Q: What does r2SCAN+rVV10 give for K2SiP2 in Ibam?
A: The dn_avg/dP is 11.94 10⁻³ per GPa, the highest photoelastic stress coefficient is 28.5 per TPa, the max. AOFM for longitudinal acoustic waves is 17.96 10⁻¹⁵ s³/kg and the largest Brillouin scattering figure of merit n⁷p²/ρv is 976 10⁻⁹ m² s/kg.

Q: What does r2SCAN+rVV10 give for LiCdPS4 in I-4?
A: The dn_avg/dP is 21.25 10⁻³ per GPa, the highest photoelastic stress coefficient is 55.89 per TPa, the max. AOFM for longitudinal acoustic waves is 24.7 10⁻¹⁵ s³/kg and the largest Brillouin scattering figure of merit n⁷p²/ρv is 710 10⁻⁹ m² s/kg.